Q: What does r2SCAN+SOC give for CaBi in P63/mmc (-0.8% biaxial strain in the (0001) plane)?
A: The DOS near E_F (about ±0.2 eV) is 0.326 states/eV per atom, the avg. Fermi velocity v_F is 7.573 10⁵ m/s and the average in-plane normal stress (+ tensile, − compressive) is -0.655 GPa.

Q: What does HSE06 hybrid DFT give for ZrNbGe2Sb2 in P4mm, no. 99 (under biaxial strain of -2% in the (001) plane)?
A: The DOS near E_F (about ±0.2 eV) is 0.211 states/eV per atom, the E_strain is 13.24 meV/atom and the average in-plane normal stress (+ tensile, − compressive) is -5.511 GPa.

Q: What does TPSS give for Ni3Ag in Pm-3m, no. 221 (constrained to the Ni3In lattice)?
A: The DOS near E_F (about ±0.2 eV) is 1.201 states/eV per atom, the avg. Fermi velocity v_F is 2.754 10⁵ m/s, the spin polarisation near the Fermi level is -68.52 % and the maximum local spin moment is 0.544 μB.

Task: estimate the r2SCAN+D3(BJ)-ATM result for Au6LiAg in Cmmm, no. 65.
Answer: DOS near E_F (about ±0.2 eV) 0.272 states/eV per atom

Q: What does GGA-PBEsol give for Ni8Sn in I4/mmm (+3% biaxial strain in the (001) plane)?
A: The DOS near E_F (about ±0.2 eV) is 1.487 states/eV per atom, the spin polarisation near the Fermi level is -52.55 %, the maximum local spin moment is 0.399 μB, the E_strain is 13.10 meV/atom and the average in-plane normal stress (+ tensile, − compressive) is 5.710 GPa.

Task: estimate the GGA-PBEsol result for CaScS2 in R-3m, no. 166.
Answer: DOS near E_F (about ±0.2 eV) 0.403 states/eV per atom, avg. Fermi velocity v_F 5.345 10⁵ m/s, shear modulus (VRH average) 56.14 GPa, aggregate Young's modulus Y (VRH) 137.6 GPa, elastic stiffness constant C11 153.1 GPa and elastic stiffness constant C12 39.58 GPa

Q: What does BEEF-vdW give for NiCu2 in I4/mmm, no. 139 (constrained to the NiAu2 lattice) (remark: doubtful: the average over energy may be far from the value at the Fermi level itself, and can even change the other way)?
A: The DOS near E_F (about ±0.2 eV) is 1.019 states/eV per atom and the avg. Fermi velocity v_F is 2.782 10⁵ m/s.

Q: What does r2SCAN meta-GGA give for rock-salt ZrN in Fm-3m (+2.25% shear strain between [001] and [110])?
A: The DOS near E_F (about ±0.2 eV) is 0.322 states/eV per atom, the avg. Fermi velocity v_F is 10.34 10⁵ m/s, the E_strain is 2.127 meV/atom and the τ_shear is 2.619 GPa.

Q: What does r2SCAN+rVV10 give for hR24-WB3 in R-3m, no. 166?
A: The DOS near E_F (about ±0.2 eV) is 0.099 states/eV per atom.

Q: What does DFT-LDA give for TiW2Al2 in P4/mbm, no. 127?
A: The DOS near E_F (about ±0.2 eV) is 0.365 states/eV per atom.

Q: What does r2SCAN meta-GGA give for HfAg5 in P4/mmm, no. 123 ((001) in-plane biaxial strain of +2%, no out-of-plane cell relaxation)?
A: The DOS near E_F (about ±0.2 eV) is 0.560 states/eV per atom, the E_strain is 9.334 meV/atom and the average in-plane normal stress (+ tensile, − compressive) is 3.854 GPa.

Q: What does r2SCAN meta-GGA give for RbMoTeO6 in P312, no. 149 (uniaxial [0001] strain of -0.5%)?
A: The DOS near E_F (about ±0.2 eV) is 0.206 states/eV per atom.